DFT (r2SCAN) gives LaScAl2O6 (Imm2, orthorhombic) ((001) in-plane biaxial strain of -1.6%) an atomic volume of 10.0 Å^3/atom. DFT (PBEsol) gives ZrNiSi3 (Cmmm, orthorhombic) an incompressibility of 159 GPa. DFT (PBEsol) predicts that Cr4NbGa3 (I4/mmm, tetragonal) has an E_form of 0.03 eV atom⁻¹. hybrid DFT (HSE06) predicts that In4Ga3P6Sb (R3m, rhombohedral) has an electron effective mass of 0.09 m₀. vdW-DF2 predicts that ZrAu3 (Pmmn) has an atomic volume of 20.6 Å^3/atom. SCAN predicts that B4NPAs2 (P-4m2, tetragonal) has a calculated direct band gap of 0.665 eV. hybrid DFT (HSE06) gives Mn2Fe3GaS8 (R-3m, rhombohedral) a maximum local spin moment of 4.372 μ_B. optPBE-vdW predicts that Ru2RhAl (P4/mmm, tetragonal) has a Debye temperature (elastic) of 394.5 K. r²SCAN+D3(BJ) predicts that Sb2STe2 (P2/m) (-2% uniaxial strain along [010]) has an atomic volume of 29.8 Å^3/atom. r²SCAN+SOC predicts that TiZr8 (P6/mmm, hexagonal) has an E_form of 0.02 eV atom⁻¹. RPA@r²SCAN predicts that SnPtS4 (C2/m, monoclinic) has an E_form of -0.56 eV atom⁻¹. PET-OMat-S (machine-learned potential) gives La2PdPtAl2N2 (P21/m, monoclinic) an E_form of -1.18 eV atom⁻¹. hybrid DFT (HSE06) predicts that VTe (Cmcm, orthorhombic) ((001) in-plane biaxial strain of +2%) has a maximum local spin moment of 2.400 μ_B. DFT (r2SCAN) predicts that Ba2CuNi3P8 (P-4m2, tetragonal) ([110] axis strained uniaxially by -1.2%) has a lattice parameter a of 6.519 Å, a c of 5.837 Å, a density of 5.101 g/cm3, an average nearest-neighbour interatomic distance of 2.362 Å, a shortest center-to-vertex distance in the Cu coordination polyhedron of 2.289 Å and a distance from Cu to its farthest first-shell neighbor of 2.289 Å. DFT (LDA) gives BaNi4InO7 (F-43m, cubic) (uudd state) a net magnetization of 0.00 μB per atom. DFT (r2SCAN) predicts that YTi2BiO6 (I4mm) has an atomic volume of 15.7 Å^3/atom. DFT (r2SCAN) predicts that SrCaIrPtSn4 (Amm2) (+0.5% biaxial strain in the (001) plane) has an atomic volume of 23.8 Å^3/atom. DFT (PBEsol) gives Y3ZnGa2 (I4/mmm, tetragonal) ((001) in-plane biaxial strain of +1.5%) an atomic volume of 22.1 Å^3/atom. PET-MAD-S 1.6 (machine-learned potential) predicts that CdMoN2 (P63mc, hexagonal) ([0001] axis strained uniaxially by -1.5%) has an atomic volume of 11.9 Å^3/atom. DFT (LDA) gives Nb3GeO6 (P6322, hexagonal) a density of states within about 0.4 eV of the Fermi energy of 0.423 states/eV per atom. SCAN+rVV10 predicts that fluorite-type AuIn2 ([111] axis strained uniaxially by -1.5%) has a density of states within about 0.2 eV of the Fermi energy of 0.282 states/eV per atom, an average band velocity magnitude at EF of 12.67 10⁵ m/s, an E_strain of -0.105 meV per atom and a uniaxial tensile stress (negative in compression) of -0.915 GPa. DFT (PBEsol) gives Co2Cu7 (P-31m, trigonal) a polycrystalline transverse sound velocity of 2.747 km/s and a Debye temperature (elastic) of 411.1 K. In the lab, unstrained Pt3In (Cu3Au type, Pm-3m) shows a band gap of 0 eV (a metal, no gap). hybrid DFT (HSE06) predicts that L12 Pt3In ([110] axis strained uniaxially by +0.8%) has a calculated energy band gap of 0.00 eV. r²SCAN+D3(BJ) gives CH3N3O2Se (P-1, triclinic) a distance from N to its farthest first-shell neighbor of 1.231 Å.